DFT results

trigonal MgAu2Ga2 (space group P-3m1) was studied in r2SCAN+rVV10, where its calculated electronic band gap equals 0.0 eV.

Within hybrid DFT (HSE06), orthorhombic AgAlSeS (space group I212121) is found to have a valence-band Nv*K* at the HSE06 level of 1.3, a minimum effective mass of holes over all directions at the HSE06 level of 1.23 m0, a largest eigenvalue of the HSE06 hole effective mass tensor of 1.68 m0, a minimum vertical separation between the two highest valence bands near the VBM (HSE06) of 0.11 eV, an assured hole Fermi surface complexity factor (HSE06) of 1.2 and an assured m*_DOS,h (HSE06) of 1.47 m0.

Within the Bethe-Salpeter equation for an X-ray absorption spectrum (on r2SCAN's bands), trigonal LiMgAlF6 (space group P321) (remark: at one of F's 3 sites) is found to have a BSE absorption cross-section at the first F K-edge peak of 1.39 Mb.

Within DFT (r2SCAN), cubic AgHg12 (space group Im-3) is found to have a total magnetic moment per atom of 0.0 μB per atom.

Within DFT (r2SCAN), rhombohedral Y2W2O7 (space group R3m) is found to have a maximum local magnetic moment of 1.00 μB, a saturation magnetic polarisation Js of 0.00 T and an energy of the lowest non-ferromagnetic order relative to the ferromagnetic state of -14 meV per magnetic atom.

Nd4HgS2 (space group Cmcm) was studied in DFT (r2SCAN) (remark: 4f moments left out; the magnetic order is undecided), where its maximum local magnetic moment equals 0.08 μB, its saturation magnetic polarisation Js equals 0.05 T and its modulus of the electron spin polarization P(EF) equals 2 %.

Within r2SCAN+rVV10, the (010) surface of Ge2S (space group Cmcm) is found to have an ionisation energy of 5.2 eV.

monoclinic GaSiO3 (space group C2/c) was studied in DFT (r2SCAN), where its volume per atom equals 11 Å³/atom.

Within DFT (r2SCAN), monoclinic LaAs2 (space group P21/c) is found to have an elastic shear modulus of 40 GPa and an E-modulus of 100 GPa.

Within Boltzmann transport with scattering in proportion to the density of states (r2SCAN's bands fitted to HSE06's, with spin-orbit coupling), Cs2TiI6 (space group Fm-3m) is found to have a thermopower at 600 K for electron doping of 10²¹ cm⁻³ in the DOS scattering model of -133 μV/K and a Seebeck coefficient at 600 K and a hole concentration of 10²¹ cm⁻³ with a scattering rate proportional to the density of states of 88 μV/K.

triclinic AsTeSe2 (space group P1) (gap: HSE06, wavelength: 589, thickness: 500) was studied in r2SCAN with independent particles and HSE06's gap, where absorption reaches 1 per μm (remark: by direct transitions alone, 0.55 eV above the indirect gap), where its photon energy at which the absorption coefficient reaches 1 μm⁻¹ equals 2.02 eV.

Within DFT (r2SCAN), the trigonal ZrTi2N2(01-12) surface (space group P-3m1) is found to have a γ_surf of 1.6 J m⁻².

tetragonal ScMg2Sn (space group P4/mmm) was studied in DFT (r2SCAN), where its ΔEf equals -0.4 eV atom⁻¹.

Within DFT (r2SCAN), orthorhombic Ta2Ge (space group Pnma) is found to have a ρ of 14.28 g/cm³, an energy relative to the most stable decomposition products of 6 meV atom⁻¹, a cohesive energy per atom of 6.93 eV atom⁻¹ and a DOS at EF of 0.33 per eV per atom.

Within r2SCAN's bands fitted to HSE06's (with spin-orbit coupling), monoclinic AsS2 (space group P21) is found to have an energy gap Eg of the band structure used, at the HSE06+SOC level of 2.05 eV.

orthorhombic Y4ZnGa3 (space group Imm2) was studied in DFT (r2SCAN), where its total magnetic moment per atom equals 0.1 μB per atom.

the monoclinic Zr2TiN2(0 1 0) surface (space group C2/m) was studied in DFT (r2SCAN), where its work function equals 3.4 eV.

WC-type HfS was studied in DFT-PBEsol, where its incompressibility equals 165 GPa.

GaAl2N3 (space group Cm) was studied in hybrid DFT (HSE06), where its ΔEf equals -1.2 eV atom⁻¹.

monoclinic ScTi4N5 (space group C2/m) was studied in DFT (r2SCAN), where its ρ equals 5.19 g/cm³, its energy relative to the most stable decomposition products equals 6 meV atom⁻¹, its cohesive energy per atom equals 6.66 eV atom⁻¹ and its DOS at EF equals 0.35 per eV per atom.

hexagonal GaS (temperature: 300, carriers: holes, doping: 19) was studied in phonons at Γ and the response to a field (r2SCAN+rVV10), where its static relative permittivity supplied to AMSET equals 8.1 and its effective phonon energy for polar optical scattering equals 44 meV.

orthorhombic Sb4S3 (space group Pnma) was studied in hybrid DFT (HSE06), where its calculated electronic band gap equals 2.1 eV.

Within DFT (r2SCAN), orthorhombic Rb2PdP2 (space group Cmcm) is found to have a total magnetic moment per atom of 0.0 μB per atom.

Within DFT (r2SCAN), the (11-21) surface of ZrTi2 (space group P6/mmm) is found to have a work function of 3.4 eV.